Within r²SCAN+rVV10, the band of the rock of CH3 bonded to N (the 3rd highest in wavenumber of 3 such; 2 modes per cell) at the reacting site after the step O-H* + Mo(NtBu)2(NMe2)2 → O-Mo(NtBu)2(NMe2)* + HNMe2 on (101) surface of α-cristobalite SiO2 with 4.9 Q³ silanols/nm² (slab model with a cell area of 1.6 nm²) (remark: not checked against measurements; the product may have lower forms) is found to have an infrared band strength per cell for out-of-plane polarisation of 180 km/mol.